| Formula | Symmetry | Case | Method | Remark | Work function [eV] |
|---|---|---|---|---|---|
| Au₂CuIn(100) surface | I4/mmm | d_slab = 4.2 Å | LDA | - | 4.46 |
| NbSiC₂(100) surface | Pmn2₁ | d_slab = 7.9 Å | MVS | - | 4.14 |
| Ca3MgIn | Cmcm | (001) surface, 5.4 Å film | r2SCAN | - | 2.93 |
| Ti₂Ga₅(100) surface | P4/mbm | d_slab = 18.1 Å | PBEsol+D3(BJ)+SOC | - | 3.93 |
| Sr2CuO2ClI | I4mm | (100) surface, 4.0 Å film | BEEF-vdW | - | 5.55 |
| IrAl₃(001) surface | Cmcm | d_slab = 16.9 Å | vdW-DF2 | - | 4.10 |
| Mg₂Pd₃Sn₃(101̄1) surface | P6₃/mcm | d_slab = 10.9 Å | HSE06 | - | 4.26 |
| Co3Ga2Ge2 | Immm | (100) surface, 3.9 Å film | r2SCAN | - | 4.82 |
| IrCuZnGa | - | (100)-cut slab, around 10 Å in thickness | PBEsol | - | 4.58 |
| NiIn₆Bi₂(101̄0) surface | P6̄2m | d_slab = 6.9 Å | r²SCAN+rVV10 | - | 4.28 |
| K₂IrO₄(001) surface | C2/m | d_slab = 17.4 Å | PBEsol | - | 3.10 |
| TaRh2Al | P4/mmm | (110) surface, 6.1 Å film | BEEF-vdW | - | 4.80 |
| Sn₂Si₃C₂Ge₃(100) surface | I4̄m2 | d_slab = 3.7 Å | vdW-DF3-opt1 | doubtful: the cells may differ in a second way, such as a distortion that only some of them made, so their differences needn't come from the stated change | 4.59 |
| BaPdZnAl(112̄0) surface | R3m | d_slab = 4.4 Å | LDA | - | 3.32 |
| Hf₂IrSi₂(100) surface | Immm | d_slab = 3.8 Å | LDA | - | 4.32 |
| HfTa₅Mo₄(101) surface | P4/mmm | d_slab = 9.5 Å | PBEsol | - | 3.88 |